Computed values

We ran MPB, on r²SCAN with the gap of HSE06 on Hf3O16SiZr4 (P-42m) and found that its shortest wavelength with anomalous dispersion in a waveguide is 506 nm. When InLiS2 (R-3m) (gap: G0W0) is calculated with MPB, on r²SCAN with the gap of G0W0@r²SCAN, the shortest wavelength with anomalous dispersion in a waveguide is 626 nm. When BaMgO6ThTi (Pc) is calculated with MPB, on r²SCAN with the gap of HSE06, the shortest wavelength with anomalous dispersion in a waveguide is 599 nm. We ran MPB, on r²SCAN with the gap of HSE06 on ordered Cd0.5Zn0.5S (I-42d) and found that its shortest wavelength with anomalous dispersion in a waveguide is 753 nm.